First-principles data

pristine Mo(110), surface Mo atom (bonded to 10 Mo, and to O of the adsorbate; 0.1 Å above the adsorbate-free surface's top heavy atom; one of 4 alike) beside reacted Si(nPr)(OMe)3 (split into C5H13O2Si (on Mo) and CH3O (on Mo)), adsorbed at an areal density of 0.65/nm² by r2SCAN+rVV10 (remark: other products may be lower) -> Mo-Mo bond length (min) 2.66 Å, longest Mo–Mo bond length 3.23 Å, r(Mo_surf–O_ads) 2.42 Å